Computed values

| Compound | Symmetry | System | Method | Remark | Result |
|---|---|---|---|---|---|
| BeCd3S4(100) surface | No. 121 | 14.0 Å film | r²SCAN | - | ionization potential 6.38 eV |
| Ba3In2BiSb3 | Cm | - | MACE-MPA-0 (machine-learned potential) | - | shear modulus (Hill average) 11.56 GPa; Young's modulus (Hill average) 30.06 GPa; highest zone-centre vibration of the computed cell 120.6 cm⁻¹; energy of mixing from Ba3In2Bi4 and Ba3In2Sb4 in the C2/m structure -2.066 meV/atom; Poisson's ratio (Hill average) 0.300; longitudinal speed of sound in a polycrystal 2.606 km/s |
| MgAg2TeSe4 | No. 74 | neutral Se antisite on the Ag site (site 1 of 2), 32-atom cell, from the pure elements | LAK | doubtful: it includes the strain energy of another functional's geometry | formation energy 1.04 eV |
| Zr2O | P-3m1 | (11-20) surface, 4.9 Å film | r²SCAN+rVV10 | - | work function 3.19 eV |